We ran ωB97X-D3(BJ) on the gas-phase oxidative addition Ru(C6H6) + CH3OH → RuH(C6H6)(CH3O) and found that its d(O–H) of the broken bond in the product is 2.37 Å, its Mayer bond order between the formerly bonded O and H atoms in the product is 0.04, its new Ru–O bond length in the product is 1.90 Å, its Mayer bond order of the new Ru-O bond in the product is 0.83, its new Ru–H bond length in the product is 1.60 Å and its Mayer bond order of the new Ru-H bond in the product is 0.91. When the gas-phase oxidative addition Ru(PhEt) + CH3OH → RuH(CH3O)(PhEt) (PhEt: ethylbenzene) is calculated with ωB97X-D3(BJ), the d(O–H) of the broken bond in the product is 2.52 Å, the Mayer bond order between the formerly bonded O and H atoms in the product is 0.00, the new Ru–O bond length in the product is 1.91 Å, the Mayer bond order of the new Ru-O bond in the product is 0.76, the new Ru–H bond length in the product is 1.61 Å and the Mayer bond order of the new Ru-H bond in the product is 0.93.